At the r²SCAN level, VMoBe<sub>4</sub> (space group P6<sub>3</sub>mc) shows a magnetization M of 0.00 Bohr magnetons per atom.

According to r²SCAN, NiCuAl<sub>3</sub> (space group P3m1) has a magnetization M of 0.00 Bohr magnetons per atom.

According to r²SCAN, Au<sub>4</sub>In<sub>2</sub>AlSn<sub>3</sub> (space group P3m1) has a volume of 22.8 A^3/atom.

According to r²SCAN, LiGdW2B6 (space group Pm) has a magnetization M of 0.00 Bohr magnetons per atom.

At the r²SCAN+U+rVV10 level, CaMnO4H3 (space group P-1) shows a highest magnetic moment on any atom of 3.33 μB, a saturation magnetisation μ_0M_s of 0.00 T and an energy of the lowest non-ferromagnetic order relative to the ferromagnetic state of -3 meV per magnetic atom.

According to r²SCAN+D4, TiNb<sub>2</sub>Br<sub>6</sub> (space group P-1) has an enthalpy of formation of -1.14 eV per atom.

According to PBE+U, FeRuF6 (space group P-1) has a volume of 14.1 A^3/atom.

At the r²SCAN level, NbBeB<sub>4</sub> (space group Cmmm) shows a calculated density of 4.94 g/cm³, a cohesive energy per atom of 6.10 eV per atom and a density of states at the Fermi level of 0.21 per eV per atom.